Computed values

monoclinic Al$_{3}$B$_{5}$As$_{8}$ (space group Cm, #8), ε$_{biax}$ = +1% in the (010) plane
functional: PET-MAD-S 1.6 (machine-learned potential)
strain energy E$_{s}$: 2.341 meV/atom
average in-plane stress (tensile positive): 2.059 GPa

triclinic ordered Sb$_{2}$Se$_{0.5}$Te$_{2.5}$ (space group P1, #1), (010) biaxial strain, ε$_{∥}$ = +1%, ε$_{⊥}$ = 0
functional: DFT (LDA)
strain energy E$_{s}$: 1.714 meV/atom
average in-plane stress (tensile positive): 0.872 GPa

monoclinic Sn$_{2}$NiCu$_{4}$Ag (space group Pm, #6), ε$_{biax}$ = +0.8% in the (010) plane
functional: MACE-MPA-0 (machine-learned potential)
strain energy E$_{s}$: 0.784 meV/atom
average in-plane stress (tensile positive): 1.027 GPa

trigonal Bi$_{4}$Sb$_{2}$Te$_{5}$Se (space group P3m1, #156), ε$_{biax}$ = +2% in the (0001) plane
functional: SevenNet-0+D3(BJ) (machine-learned potential)
strain energy E$_{s}$: 3.161 meV/atom
average in-plane stress (tensile positive): 0.778 GPa

P-gold(I) bromide, ε_[100] = +1%, uniaxial
functional: DFT (LDA)
strain energy E$_{s}$: -0.144 meV/atom
uniaxial stress (+ tensile, − compressive): -0.154 GPa

In2GaAl3N6 (space group Cm), -0.75% biaxial strain in the (001) plane
functional: PET-OMat-S (machine-learned potential)
strain energy E$_{s}$: 1.286 meV/atom
average in-plane stress (tensile positive): -2.263 GPa

orthorhombic Hf$_{7}$Sr (space group Pmm2, #25), ε$_{biax}$ = +0.75% in the (001) plane
functional: SevenNet-0 (machine-learned potential)
remark: doubtful: it relaxed to a cell whose proportions differ from the given one's by over 8%
strain energy E$_{s}$: 0.593 meV/atom
average in-plane stress (tensile positive): 0.529 GPa

trigonal Cd$_{3}$S$_{2}$Te (space group P3m1, #156), ε$_{biax}$ = -1% in the (0001) plane
functional: DFT-PBE
strain energy E$_{s}$: 1.492 meV/atom
average in-plane stress (tensile positive): -0.811 GPa

cubic InB$_{3}$P$_{4}$ (space group P$\bar{4}$3m, #215), ε_[111] = +1.6%, uniaxial
functional: CHGNet 0.3.0+D3(BJ) (machine-learned potential)
strain energy E$_{s}$: 0.972 meV/atom
uniaxial stress (+ tensile, − compressive): 1.236 GPa

GaAlAsSb (space group P3m1), +3.6% uniaxial strain along [1-100], other dimensions held
functional: PBE+D3
strain energy E$_{s}$: 10.18 meV/atom
uniaxial stress (+ tensile, − compressive): 3.373 GPa

rhombohedral Ga$_{2}$InScO$_{6}$ (space group R3, #146), (0001) biaxial strain, ε$_{∥}$ = +1.5%, ε$_{⊥}$ = 0
functional: MACE-MPA-0 (machine-learned potential)
strain energy E$_{s}$: 6.703 meV/atom
average in-plane stress (tensile positive): 6.150 GPa

orthorhombic Ti$_{2}$ZrHfSe$_{8}$ (space group Pmm2, #25), +1.8% shear, axes [100] and [010]
functional: PET-MAD-S 1.6+D3(BJ) (machine-learned potential)
strain energy E$_{s}$: 0.818 meV/atom
shear stress component: 0.588 GPa

hexagonal Ni$_{12}$Y$_{2}$As$_{7}$ (space group P$\bar{6}$, #174), ε$_{biax}$ = -1% in the (0001) plane
functional: PET-OMat-S (machine-learned potential)
strain energy E$_{s}$: 2.056 meV/atom
average in-plane stress (tensile positive): -2.423 GPa

hexagonal AgZr$_{5}$Sb$_{3}$ (space group P6$_{3}$/mcm, #193), ε_[11$\bar{2}$0] = +0.8%, uniaxial
functional: PET-OMat-S (machine-learned potential)
strain energy E$_{s}$: 0.671 meV/atom
uniaxial stress (+ tensile, − compressive): 1.268 GPa

trigonal Zn$_{5}$MgO$_{6}$ (space group P3m1, #156), ε$_{biax}$ = -0.8% in the (10$\bar{1}$0) plane
functional: rigid-ion Morse (force field)
strain energy E$_{s}$: 0.688 meV/atom
average in-plane stress (tensile positive): -1.165 GPa

monoclinic TiSc$_{2}$SiO$_{7}$ (space group Cm, #8), +1% uniaxial deformation along [100], cell otherwise fixed
functional: rigid-ion Morse (force field)
strain energy E$_{s}$: 0.741 meV/atom
uniaxial stress (+ tensile, − compressive): 1.853 GPa

orthorhombic Ga$_{4}$Ta$_{2}$ScYAs$_{4}$ (space group C222, #21), ε_[100] = -1%, uniaxial
functional: MACE-MPA-0 (machine-learned potential)
strain energy E$_{s}$: 0.805 meV/atom
uniaxial stress (+ tensile, − compressive): -1.553 GPa

cubic K2SiF6 (space group Fm-3m), +3% biaxial strain in the (001) plane, other dimensions held
functional: DFT-PBE
strain energy E$_{s}$: 3.580 meV/atom
average in-plane stress (tensile positive): 1.121 GPa

rhombohedral PbSb$_{2}$Te$_{4}$ (space group R$\bar{3}$m, #166), ε$_{biax}$ = +1.5% in the (0001) plane
functional: r2SCAN+rVV10
strain energy E$_{s}$: 3.149 meV/atom
average in-plane stress (tensile positive): 0.998 GPa

FeGeSi (space group Ima2), +5.4% shear strain between [001] and [100]
functional: PET-OMat-S (machine-learned potential)
strain energy E$_{s}$: 7.165 meV/atom
shear stress component: 3.138 GPa

MgZnO2 (space group R3m), -0.8% biaxial strain in the (0001) plane
functional: rigid-ion Morse (force field)
strain energy E$_{s}$: 1.127 meV/atom
average in-plane stress (tensile positive): -1.917 GPa

trigonal ordered CdSe$_{0.75}$Te$_{0.25}$ (space group P3m1, #156), ε$_{biax}$ = +1.2% in the (0001) plane
functional: PET-OMAD-S (machine-learned potential)
strain energy E$_{s}$: 2.078 meV/atom
average in-plane stress (tensile positive): 0.921 GPa

α-quartz silica, ε$_{biax}$ = +2.4% in the (0001) plane
functional: PET-OMat-S (machine-learned potential)
strain energy E$_{s}$: 4.076 meV/atom
average in-plane stress (tensile positive): 1.971 GPa

tetragonal ordered Hf$_{0.5}$Zr$_{0.5}$N (space group P4/nmm, #129), (001) biaxial strain, ε$_{∥}$ = +2%, ε$_{⊥}$ = 0
functional: DFT-PBE
remark: doubtful
strain energy E$_{s}$: 17.84 meV/atom

cubic potassium fluoride (KF) (space group Fm$\bar{3}$m, #225), ε_[111] = +1%, uniaxial
functional: DFT (LDA)
strain energy E$_{s}$: -0.061 meV/atom
uniaxial stress (+ tensile, − compressive): 0.373 GPa

hexagonal molybdenum mononitride (MoN) (space group P6$_{3}$/mmc, #194), (0001) biaxial strain, ε$_{∥}$ = -2.4%, ε$_{⊥}$ = 0
functional: PET-OMAD-S (machine-learned potential)
strain energy E$_{s}$: 28.51 meV/atom
average in-plane stress (tensile positive): -20.74 GPa

monoclinic Sn$_{2}$Ge$_{2}$SSe$_{3}$ (space group Pm, #6), ε$_{biax}$ = -2% in the (001) plane
functional: rev-vdW-DF2
strain energy E$_{s}$: 5.930 meV/atom
average in-plane stress (tensile positive): -1.906 GPa

Sb$_{2}$SeTe$_{2}$, atomically thin sheet, strained +4.8% along both in-plane axes
functional: WC
strain energy E$_{s}$: 35.18 meV/atom
mean in-plane stress (σ$_{xx}$ + σ$_{yy}$)/2 (negative in compression): 3.435 N/m

rhombohedral ordered Si$_{0.5}$Ge$_{0.5}$ (space group R$\bar{3}$m, #166), ε_[11$\bar{2}$0] = +1%, uniaxial
functional: PET-OMat-S (machine-learned potential)
strain energy E$_{s}$: 0.856 meV/atom
uniaxial stress (+ tensile, − compressive): 1.292 GPa

iron selenide (FeSe), atomically thin sheet, strained -0.8% along both in-plane axes
functional: PET-OMat-S (machine-learned potential)
strain energy E$_{s}$: 1.008 meV/atom
mean in-plane stress (σ$_{xx}$ + σ$_{yy}$)/2 (negative in compression): -0.631 N/m

trigonal Zn2AsBr (space group P3m1), biaxially strained by +1.5% in the (11-20) plane
functional: DFT (LDA)
strain energy E$_{s}$: 1.229 meV/atom
average in-plane stress (tensile positive): 0.764 GPa

ZrNF (space group F-43m), -1% uniaxial strain along [001]
functional: PET-OMat-S (machine-learned potential)
strain energy E$_{s}$: 1.335 meV/atom
uniaxial stress (+ tensile, − compressive): -3.693 GPa